Calculated properties

Compound, Case, Theory, Remark, ²⁷Al isotropic hyperfine coupling constant [MHz], ²⁷Al dipolar hyperfine coupling b (A∥ = a_iso + 2b) [MHz]
wurtzite aluminum nitride, "pair made of a germanium-for-aluminum substitution and a magnesium-for-aluminum substitution, charge +1, spin 1/2, about Cs symmetry, nucleus: Al with 4 N at 1.89 Å, 2.86 Å from the atom with the most spin", PBEsol on HSE06 geometries, the isotropic part lacks core polarization, 4.01, 0.31